Ir3Cu (R-3m) | r2SCAN meta-GGA | mean interband ε″ (800–2500 nm): 82
Pd8GaTe2 (C2/m) | r2SCAN meta-GGA | mean interband ε″ (800–2500 nm): 38
EuAgSb (P63/mmc) | r²SCAN+rVV10 | mean interband ε″ (800–2500 nm): 7.2
NbV6W5 (Immm) | r2SCAN meta-GGA | mean interband ε″ (800–2500 nm): 23
Pt2TiSn (Cmcm) | r2SCAN meta-GGA | mean interband ε″ (800–2500 nm): 33
Cu2Au4AlSn (R-3m) | r2SCAN meta-GGA | mean interband ε″ (800–2500 nm): 35
Ca2MgRh2Sn3 (Cm) | r2SCAN meta-GGA | mean interband ε″ (800–2500 nm): 31
Sr3Ni4As4 (Immm) | r2SCAN meta-GGA | mean interband ε″ (800–2500 nm): 20